Calculated properties

Formula	Symmetry	Functional	Result
Ag5 F8 Zn1	#82	r2SCAN	hole mass (in the ab plane) 2.8 m_e; hole mass (along c) 14 m_e
DyAgTe2	P-421m	r2SCAN+rVV10	hole mass (in the ab plane) 0.50 m_e; hole mass (along c) 0.36 m_e
K1 O5 Pu1 Sr2	#71	r2SCAN	hole mass (along a) 1.4 m_e; hole mass (along c) 10 m_e; hole mass (along b) 35 m_e
Bi2 K3 Nd1 Se6	#12	r2SCAN+rVV10	hole mass (along a) 0.67 m_e; hole mass (along b) 0.68 m_e
Hg2 O6 Pb1 U1	#148	r2SCAN	hole mass (in the ab plane) 2.0 m_e; hole mass (along c) 2.2 m_e
Cd2 H2 Mg3 O6	#164	r2SCAN+rVV10	hole mass (in the ab plane) 2.4 m_e
F12 Ni1 P2	#2	r2SCAN+U+rVV10	hole mass (at 17° from the normal to the ac plane) 9.1 m_e; hole mass (along a) 16 m_e
C11H8N2OPbS	#2	r2SCAN+rVV10	hole mass (at 4° from b) 2.9 m_e; hole mass (at 7° from [10−1]) 7.7 m_e; hole mass (at 12° from [101]) 18 m_e